DFT results

GFN1-xTB (tight binding) run on C, two-dimensional crystal, uniaxial strain εyy = +1%, y in-plane and ⊥ shortest lattice vector finished: lowest optical phonon at the zone centre (negative if imaginary) = 771.2 cm⁻¹
PBEsol run on ordered Cd0.5Zn0.5Sc2O4 (No. 216) finished: lowest optical phonon at the zone centre (negative if imaginary) = 115.8 cm⁻¹, mean electronic relative permittivity = 4.579, long-wavelength refractive index (mean over directions) = 2.140, birefringence (extraordinary less ordinary index) = 0.000
PBE run on cubic perovskite NaO3Ta finished: lowest optical phonon at the zone centre (negative if imaginary) = -55.85 cm⁻¹, mean electronic relative permittivity = 5.206, long-wavelength refractive index (mean over directions) = 2.282, birefringence (extraordinary less ordinary index) = 0.000
LDA run on ordered Hf0.5Zr0.5Se2, two-dimensional crystal finished: lowest optical phonon at the zone centre (negative if imaginary) = 24.34 cm⁻¹
PBEsol run on HLiS (No. 40) finished: lowest optical phonon at the zone centre (negative if imaginary) = 125.9 cm⁻¹, mean electronic relative permittivity = 3.278, long-wavelength refractive index (mean over directions) = 1.810
PBEsol run on Au3Ga (No. 221) finished: lowest optical phonon at the zone centre (negative if imaginary) = 42.93 cm⁻¹
PET-OMat-S (machine-learned potential) run on Si4TiV (No. 22) finished: lowest optical phonon at the zone centre (negative if imaginary) = 190.8 cm⁻¹
MACE-MPA-0 (machine-learned potential) run on Ga2STe2, two-dimensional crystal finished: lowest optical phonon at the zone centre (negative if imaginary) = -38.07 cm⁻¹